Calculations on a neutral Pd vacancy in LaPd2O4 [I41/a] (28-atom cell) with DFT (PBEsol) yield a DOS near E_F (about ±0.4 eV) of 0.748 states/eV per atom.
With HISS, we obtain for orthorhombic tungsten diphosphide a DOS near E_F (about ±0.4 eV) of 0.114 states/eV per atom.
With TASK, we obtain for an Y-on-La substitution (next to 4 Ag, 6 La and 4 Mg) in Mg₂La₃Ag [C2/m, #12] (sublattice concentration 1/12) a DOS near E_F (about ±0.4 eV) of 0.781 states/eV per atom.
Calculations on neutral Mg on the Ca site in CaMgIn [P31m, #157] (supercell size: 27 atoms) with DFT (r2SCAN) yield a DOS near E_F (about ±0.4 eV) of 0.520 states/eV per atom.
Calculations on LaCrFeP2 [I-4m2] with DFT (r2SCAN) yield a DOS near E_F (about ±0.4 eV) of 0.441 states/eV per atom, a spin polarization ratio near the Fermi energy of -7.00 % and a maximum site-projected spin moment of 1.974 Bohr magnetons.
Calculations on Pd₂₅Ge₉ [P-3, #147] with hybrid DFT (HSE06) yield a DOS near E_F (about ±0.4 eV) of 0.328 states/eV per atom.
With r2SCAN+rVV10, we obtain for a Li-on-Cu substitution in Sr₂Pt₄CuAl₃ [P-4m2, #115] (sublattice concentration 1/4) a DOS near E_F (about ±0.4 eV) of 0.421 states/eV per atom.
With LAK, we obtain for spinel MgTi₂O₄ a DOS near E_F (about ±0.4 eV) of 0.428 states/eV per atom, a spin polarization ratio near the Fermi energy of 84.01 % and a maximum site-projected spin moment of 0.861 Bohr magnetons.
Calculations on Zr₃Ti₃GeSi₂ [P31m, #157] with SCAN yield a DOS near E_F (about ±0.4 eV) of 0.716 states/eV per atom.
Calculations on a neutral Y vacancy (3-fold site) in Y8Ge5S [I-4] (28-atom cell) with DFT (PBEsol) yield a DOS near E_F (about ±0.4 eV) of 0.491 states/eV per atom.
With DFT (r2SCAN), we obtain for a neutral interstitial O atom in TiNbPdZn [P4mm, #99] (supercell size: 32 atoms) a DOS near E_F (about ±0.4 eV) of 0.671 states/eV per atom.
Calculations on Zr3Co2PdAl3 [P31m] with DFT-LDA yield a DOS near E_F (about ±0.4 eV) of 0.601 states/eV per atom.
With DFT-LDA, we obtain for neutral vanadium on the Nb site in NbVGe₂Sb₂ [P4mm, #99] (supercell size: 24 atoms) a DOS near E_F (about ±0.4 eV) of 0.402 states/eV per atom.
Calculations on a Mn-on-Co substitution in ZrRuCoGa [F-43m, #216] (12.5% Mn doping) with DFT (PBEsol) yield a DOS near E_F (about ±0.4 eV) of 0.375 states/eV per atom, a spin polarization ratio near the Fermi energy of -27.82 %, a total magnetization of the cell of 1.643 Bohr magnetons and a maximum site-projected spin moment of 1.920 Bohr magnetons.
With DFT (r2SCAN), we obtain for a neutral interstitial B atom in NiGeP₃ [Cc, #9] (supercell size: 30 atoms) a DOS near E_F (about ±0.4 eV) of 0.303 states/eV per atom.
Calculations on MnAu₆Ag₂ [C2/m, #12] with DFT-LDA yield a DOS near E_F (about ±0.4 eV) of 0.317 states/eV per atom, a spin polarization ratio near the Fermi energy of -13.76 % and a maximum site-projected spin moment of 4.045 Bohr magnetons.
Calculations on ScInTe₂ [R3m, #160] with SG4 yield a DOS near E_F (about ±0.4 eV) of 0.241 states/eV per atom.
Calculations on the neutral Hf vacancy (site 2 of 4) in Hf₄TaSe₅Te₅ [P3m1, #156] (supercell size: 45 atoms) with r2SCAN+D3(BJ) (remark: doubtful: the cell's symmetry or starting geometry may have kept it from a lower structure) yield a DOS near E_F (about ±0.4 eV) of 0.266 states/eV per atom.
Calculations on monoclinic cobalt monogermanide with r2SCAN+rVV10 yield a DOS near E_F (about ±0.4 eV) of 0.606 states/eV per atom.
Calculations on neutral Te on the Ge site in Sc₇Ge₂Te₂ [Imm2, #44] (supercell size: 33 atoms) with DFT-LDA yield a DOS near E_F (about ±0.4 eV) of 1.062 states/eV per atom.
Calculations on ZrTiCuAu₃ [Imm2, #44] with DFT (r2SCAN) yield a DOS near E_F (about ±0.4 eV) of 0.404 states/eV per atom, a spin polarization ratio near the Fermi energy of 32.64 %, a maximum site-projected spin moment of 0.776 Bohr magnetons and a mixing energy relative to Zr₂CuAu₃ and Ti₂CuAu₃ in the P4mm structure of -7.011 meV/atom.
With DFT (PBEsol), we obtain for Sn₄SbAs₂ [I-42m, #121] a DOS near E_F (about ±0.4 eV) of 0.369 states/eV per atom.
With mBEEF, we obtain for the neutral N vacancy (site 1 of 4) in Ga₂AlN₂As [Pm, #6] (supercell size: 24 atoms) a DOS near E_F (about ±0.4 eV) of 0.162 states/eV per atom.
With DFT (r2SCAN), we obtain for an O-on-S substitution in rocksalt scandium monosulfide (sublattice concentration 1/16) a DOS near E_F (about ±0.4 eV) of 0.540 states/eV per atom.